amorphous-phase InGaZnO4, O atom (bonded to 1 In and 2 Ga; 3.43 Å from the defect) at an O vacancy (charge 0; the missing O was bonded to 1 In and 2 Zn; nearest metals Zn at 1.9 Å, In at 1.9 Å, Zn at 2.3 Å, Ga at 2.8 Å and Ga at 3.0 Å)
functional: LAK on r²SCAN geometries
remark: such values missed their lab check; a learned potential made the glass
¹⁷O quadrupole coupling C_Q (eQV_zz/h): 5.10 MHz